Calculated properties

GGA-PBEsol predicts that K2BiSbF12 (Cmmm) (+3% uniaxial strain along [100]) has a volume of 17.8 A^3/atom. GGA-PBE gives CuSbBr4 (P2/m) a volume of 31.2 A^3/atom. GGA-PBEsol gives Sr2RuNbO6 (I4/m) (+0.75% (001) biaxial strain) a volume of 12.5 A^3/atom. GGA-PBE gives Sr2TiN2Br2 (I4/mmm) (uniaxial strain ε = -0.8% along [001]) an elastic strain energy of 0.033 meV per atom and a uniaxial stress σ (positive in tension) of -0.067 GPa. GGA-PBE gives GaHg (P213) (uniaxial strain ε = +1% along [001]) a volume of 23.2 A^3/atom. r2SCAN meta-GGA predicts that SrCaNiF6 (Aea2) has a net spin moment of 0.22 μ_B/atom. GGA-PBE gives AlI3O9 (P63) (keeping the GaI3O9 lattice) a calculated Eg of 3.46 eV. PET-OMat-S (machine-learned potential) gives CuAu-ordered GaInP2 (P-4m2) (+0.8% (001) biaxial strain) a volume of 23.7 A^3/atom. revTPSS predicts that Ta2V3C5 (P-6m2) (on the lattice of Ta2Nb3C5) has a calculated Eg of 0.00 eV. r²SCAN+rVV10 gives AlB3N4 (Imm2) a d_max from N to its first coordination shell of 1.566 angstrom. GGA-PBEsol predicts that TiVSi4 (F222) (+2% (100) biaxial strain, out-of-plane dimension fixed) has a DOS near EF (about ±0.2 eV) of 0.362 states/eV per atom, an elastic strain energy of 13.76 meV per atom and a direction-averaged in-plane stress σip (positive for tension) of 7.889 GPa. PET-OMAD-S (machine-learned potential) predicts that NbAs (P63/mmc) has a Hill shear modulus of 88.50 GPa, a Young's modulus (Voigt–Reuss–Hill average) of 222.3 GPa, a C11 of 198.2 GPa, a C12 of 90.04 GPa, a C13 of 135.7 GPa and a C33 of 321.7 GPa. PBE+D3(BJ) predicts that Cd2BiBr (P3m1) has a DOS near EF (about ±0.2 eV) of 0.191 states/eV per atom and an average Fermi velocity of 4.400 10⁵ m/s. PBE+D3(BJ) predicts that CaZn4Cu (Cmmm) (+1.5% (001) biaxial strain) has a DOS near EF (about ±0.2 eV) of 0.436 states/eV per atom. PET-OMat-S (machine-learned potential) gives Ti3Ni3Al2 (Pm) (uniaxial strain ε = -1% along [001]) a volume of 13.8 A^3/atom. DFT-LDA predicts that Hf2ZrNiSi4 (Pm) (uniaxial strain ε = +2% along [010]) has a DOS near EF (about ±0.2 eV) of 0.497 states/eV per atom. PET-OMat-S (machine-learned potential) gives ZrV3Si4 (Pm) a Hill shear modulus of 85.49 GPa, a Young's modulus (Voigt–Reuss–Hill average) of 217.4 GPa, a VRH Poisson's ratio of 0.272, a polycrystalline longitudinal sound velocity of 7.281 km s⁻¹, a S-wave velocity of the polycrystalline material of 4.078 km s⁻¹ and a Debye temperature (elastic) of 555.6 K. GGA-PBEsol predicts that Ga3AlAs4 (R3m) (uniaxial strain ε = +1% along [1-100]) has a mean transverse strain ε_trans of -0.232 %. GFN1-xTB (tight binding) gives WMoS4 (P-6m2) (+2.4% uniaxial strain along [11-20]) a volume of 17.6 A^3/atom. GGA-PBEsol gives a sheet of HfSSe an ionisation energy of 6.53 eV. GGA-PBE gives SnGe (P2/c) an a-axis lattice constant of 3.083 angstrom, a cell length b of 7.958 angstrom, a c lattice constant of 4.172 angstrom, a density ρ of 6.648 g cm⁻³, an average nearest-neighbor distance of 2.781 angstrom and a ∠(a, c) of the conventional cell of 111.0 deg. GGA-PBE predicts that HgZnSSe (R3m) (uniaxial strain ε = -2.4% along [0001]) has an elastic strain energy of 3.578 meV per atom and a uniaxial stress σ (positive in tension) of -1.778 GPa. LAK predicts that Na4IrO4 (I4/m) has a DOS near EF (about ±0.2 eV) of 0.578 states/eV per atom, a spin polarization near the Fermi level of -0.12 % and a highest spin moment of any atom of 0.850 μB. r2SCAN meta-GGA gives SnGe2O6 (C2) (+1.2% biaxial strain in the (001) plane) (remark: doubtful) a hole eff. mass (directional harmonic avg.) of 4.521 mₑ.